DFT results

* rhombohedral Br6InK2Tl in R3, rhombohedral: r2SCAN+rVV10 nearest neighbours (In–Br) 2.68 Å, nearest neighbours (Tl–Br) 3.14 Å, nearest neighbours (K–Br) 3.24 Å
* monoclinic Cl6InLaTl2 in P21/c, monoclinic: r2SCAN+rVV10 nearest neighbours (La–Cl) 2.78 Å, nearest neighbours (Tl–Cl) 3.09 Å, nearest neighbours (In–Cl) 3.10 Å
* orthorhombic AuPtZn2 in Pmm2, orthorhombic: r²SCAN nearest neighbours (Pt–Zn) 2.68 Å, nearest neighbours (Au–Zn) 2.70 Å
* C37H28O4 in I-4: r2SCAN+rVV10 nearest neighbours (C–H) 1.06 Å, nearest neighbours (C–C) 1.21 Å, nearest neighbours (C–O) 1.35 Å